DFT results

At the optB88-vdW//r2SCAN+rVV10 level, the reaction O-H* + HfCl4 → O-HfCl3* + HCl at a full inhibitor layer of (dimethylamino)trimethylsilane (bound by SiMe3(NMe2) + H* → SiC3H9* + C2H7N; 3.0 per nm²) on hydroxylated m-ZrO2(-111) surface (4.5 bridging OH/nm²) (surface cell area 1.33 nm²) (remark: not checked against measurements; the separated products may be too high) shows a net reaction energy with reactants and products at infinite separation of 1.92 eV. At the scalar-relativistic MP2 level, the magnesium–krypton neutral-atom pair in isolation (lowest state identified, spin-unrestricted SCF) (remark: unlike r2SCAN's) shows an excess of α over β electrons at an interatomic distance of 0.3 Å of 2, an excess of α over β electrons at an interatomic distance of 0.35 Å of 2, an excess of α over β electrons at an interatomic distance of 0.4 Å of 2, an excess of α over β electrons at an interatomic distance of 0.45 Å of 2, an excess of α over β electrons at an interatomic distance of 0.5 Å of 2 and an excess of α over β electrons at an interatomic distance of 0.6 Å of 2. At the rev-vdW-DF2 level, the reaction CH3CH2CH2CH2* → CH3CH2CH2CH* + H* on Al-terminated RuAl(100) (remark: this method missed its lab check) shows a forward barrier E_a,fwd, referenced to the adsorbed reactant of 1.85 eV. At the HSE06 ΔSCF level, a Si atom (bonded to 4 O at 1.60 to 1.62 Å; 6.4 Å into the amorphous SiO2 from the interface) in a stack of a-SiO2/(010) β-Ga2O3 heterostructure (remark: atoms' shifts narrowly missed their lab check; one small model of the interface; the frozen core made Si's shifts 12% too large in test molecules) shows a core-level shift (CLS) of Si 2p from its mean binding energy at interior sites of the amorphous SiO2 of -0.01 eV. According to DFT (r2SCAN), glide on (0001) with slip vector 1/3[1-100] in zinc oxide (ZnO) (P6_3mc) (cut through the narrowly spaced double layer, i.e. the glide set) has a magnitude of the slip vector of 1.868 Å. At the r2SCAN+rVV10 level, the reaction O-SiH(NMe2)2* + H → O-SiH(NMe2)(NMeCH2)* + H2 (hydrogen abstraction by a radical; following O-H* + SiH(NMe2)3 → O-SiH(NMe2)2* + HNMe2; the grafted Si is bonded to one O of the surface) on α-cristobalite SiO2(101) with 4.9 Q3 silanols (single Si-OH) per nm² (1.63 nm² supercell) shows a QTAIM (Bader) charge of the reacting C atom at the transition state of 0.32 e. At the RPBE ΔSCF on r2SCAN+rVV10 geometries level, an S atom (in F2S, which has no bond to the surface; bonded to 2 F) of reacted SF6 (split into F2S (with no bond to the surface) and 4 × F (on Ti)) on bare TiN (100) substrate (areal coverage of 0.86 per square nanometer) (remark: its lab check passed, but had no case like this; other products may be lower; a charge-transfer final state, so the main line may lie higher) shows a S 2p3/2 BE (vs. E_F, one-point calibration to experiment) of 164.67 eV. At the transition-state theory on optB88-vdW//r2SCAN+rVV10 level, bis(ethylcyclopentadienyl)ruthenium adsorbed on a full inhibitor layer of aniline (bound by aniline → C6H6N* + ½ H2; 1.9 per nm²) on pristine Ru(0001) (A = 1.57 nm², P = 10 Pa) (remark: not checked against measurements; with estimated vibrations) shows a lg θ_eq for molecular adsorption at 250 °C, with no reactions considered of -4.1. According to DFT (r2SCAN), an interstitial Zn atom in zinc blende Ge0.5Si0.5 (remark: this charge state isn't settled) has a Bader charge on Zn for defect charge state q = +2 of 0.57 e and a Bader charge on Zn for defect charge state q = 0 of 0.11 e. According to transition-state theory on rev-vdW-DF2//r2SCAN+rVV10 (no better than guessing on published processes), the initial uptake of Mo(CO)6 after the inhibitor trimethoxy(propyl)silane (100 Pa; a full layer wherever it stays) on bare W(110) against amorphous Si3N4 having 4.3 NH2 and 4.3 NH sites per nm² (precursor gas at 10 Pa) (remark: this method missed its lab check on sticking probabilities; first steps on ideal surfaces, not a film's selectivity; one patch of a glass that a learned potential made; the limits are for a further step that takes 1 s or no time; the slab has a lower form; this approach missed its lab check on selectivity) has a lower limit of log10 of the uptake-rate ratio W(110)/Si3N4 at 150 °C of 8.5 and an upper limit of log10 of the uptake rate on W(110) over that on Si3N4 at 150 °C of 13.2. At the r2SCAN+rVV10 level, the etch step (*Si)(*SiF)2SiF + HF(g) → (*SiF)2SiF2 + *SiH (HF breaking the Si-Si back bond) on F-terminated Si(110) (one F per surface Si atom) (cell area 1.25 nm²) shows a μ_⊥(TS) − μ_⊥(initial surface) per cell, positive toward the vacuum of 0.12 e Å, a Hirshfeld charge on the reacting F atom at the transition state of -0.01 e, a Hirshfeld charge on the reacting H atom at the transition state of 0.15 e and a Δμ_⊥ per cell (initial surface → adsorbed products, outward positive) of -0.05 e Å. According to RPBE//r2SCAN+rVV10, the etch step (*C)3SiH + H(g) → (*C)2SiH2 + *C• (H• breaking the Si-C back bond, from the Si side) on H/4H-SiC(0001) at a coverage of one H on every surface Si site (cell area 0.98 nm²) (remark: not checked against measurements; on the hexagonally stacked one of this polytype's two terraces) has an energy of adsorption before reaction (negative = favourable) of 0.08 eV and a ΔE (separated reactants → product) of 0.60 eV.